First-principles data

RbNaMgBr4 [P2_1/m, No. 11] was studied in r2SCAN+rVV10, where its magnitude of e²qQ/h at the Na site equals 1.37 MHz, its highest NQR transition frequency for Na equals 0.692 MHz, its Vzz at the Mg nucleus equals 0.56 ×10²¹ V/m², its quadrupole asymmetry parameter for magnesium equals 0.79, its magnitude of e²qQ/h at the Mg site equals 2.68 MHz and its highest NQR transition frequency for Mg equals 0.735 MHz.
Within DFT-r2SCAN, La2Ni6ZnGe [C2/m, No. 12] is found to have a magnitude of e²qQ/h at the Zn site of 28.2 MHz, a highest NQR transition frequency for Zn of 8.46 MHz, a Vzz at the Ge nucleus of -7.59 ×10²¹ V/m², a quadrupole asymmetry parameter for germanium of 0.93, a magnitude of e²qQ/h at the Ge site of 36.0 MHz and a highest NQR transition frequency for Ge of 5.55 MHz.
Sr2Pt4Ge3Sb [P-4m2, No. 115] was studied in DFT-r2SCAN, where its magnitude of e²qQ/h at the Sb site equals 218 MHz and its highest NQR transition frequency for Sb equals 65.3 MHz.
NbS2 [R-3m, No. 166] was studied in r2SCAN+rVV10, where its magnitude of e²qQ/h at the S site equals 2.64 MHz and its highest NQR transition frequency for S equals 1.32 MHz.
MgMnBr4 [P2/m] was studied in r2SCAN+U+rVV10, where its magnitude of e²qQ/h at the Mn site equals 2.94 MHz and its highest NQR transition frequency for Mn equals 0.857 MHz.
Within r2SCAN+rVV10, Rb2NbI5Br [I4mm, No. 107] is found to have a magnitude of e²qQ/h at the Nb site of 53.5 MHz, a highest NQR transition frequency for Nb of 8.92 MHz, a Vzz at the Br nucleus of 11.6 ×10²¹ V/m², a quadrupole asymmetry parameter for bromine of 0.00, a magnitude of e²qQ/h at the Br site of 86.5 MHz and a highest NQR transition frequency for Br of 43.3 MHz.
BaBe(AsO4)F [Cc] was studied in DFT-r2SCAN, where its magnitude of e²qQ/h at the Be site equals 0.058 MHz, its highest NQR transition frequency for Be equals 0.029 MHz, its Vzz at the As nucleus equals -3.98 ×10²¹ V/m², its quadrupole asymmetry parameter for arsenic equals 0.09, its magnitude of e²qQ/h at the As site equals 29.9 MHz and its highest NQR transition frequency for As equals 15.0 MHz.
CsRb2InCl6 [P2_1/c, No. 14] was studied in r2SCAN+rVV10, where its magnitude of e²qQ/h at the Rb site equals 9.97 MHz, its highest NQR transition frequency for Rb equals 5.19 MHz, its Vzz at the In nucleus equals 2.10 ×10²¹ V/m², its quadrupole asymmetry parameter for indium equals 0.92, its magnitude of e²qQ/h at the In site equals 39.2 MHz and its highest NQR transition frequency for In equals 6.07 MHz.